DFT results

Formula, Space group, Case, Functional, Surface energy γ [J m-2]
(102)-oriented Ru2TaGe surface, I4/mmm, -, r²SCAN+rVV10, 2.03
(10-11)-oriented AgScSe2 surface, P-3m1, -, r2SCAN meta-GGA, 0.40
Li15TlTa16O48, P-1, (10-1) surface, r2SCAN meta-GGA, 0.73
(0001)-oriented hcp Y surface, -, -, r2SCAN meta-GGA, 0.98
(11-20)-oriented Nb3TeBr3Cl4 surface, P3m1, -, r²SCAN+rVV10, 0.73
(01-12)-oriented ScTaC surface, P3m1, -, r²SCAN+rVV10, 2.13
(210)-oriented ThTaGe2 surface, Pnma, -, r²SCAN+rVV10, 1.49
(001)-oriented Ca2SnN2 surface, P4_2/mbc, -, r2SCAN meta-GGA, 0.61
(100)-oriented Na3Pd20P6 surface, Fm-3m, -, r2SCAN meta-GGA, 1.35
Ra3La4O9, Cc, (10-2) surface, r2SCAN meta-GGA, 0.72
NbRuB, Pmma, (100) surface, r2SCAN meta-GGA, 3.00
(011)-oriented BaPdTl surface, Pbcm, -, r2SCAN meta-GGA, 0.55
Y3Mg2Pd3, Cmcm, (010) surface, r2SCAN meta-GGA, 0.98
(11-20)-oriented PtAs surface, P6_3/mmc, -, r2SCAN meta-GGA, 0.63
(110)-oriented In7IrSe20 surface, P1, -, r²SCAN+rVV10, 0.21
(10-14)-oriented Cs2BaP2O6 surface, R-3m, -, r2SCAN meta-GGA, 0.60